DFT results

- hexagonal CdSe(101̄0) covered by Sr₃P₄(010): r2SCAN+rVV10 with HSE06 band edges hole barrier from the film into the substrate 1.26 eV, electron barrier from the substrate into the film 1.30 eV
- P-6m2 WC(10-10) on R-3m CuAlO2(01-12): r2SCAN+rVV10 shortest interatomic distance across the interface 2.10 Å, dipole-induced potential shift at the interface 0.704 eV
- hexagonal Laves phase WBe₂: r2SCAN meta-GGA modulus of rigidity 186 GPa, Young's modulus E 439 GPa
- tetragonal V₂ReCo in P4/mmm, partner: MgO(001): r2SCAN+rVV10 W_adh with MgO(001) (DFT, r²SCAN+rVV10) 2.60 J/m^2, r2SCAN+rVV10 wetting ratio with MgO(001) 0.40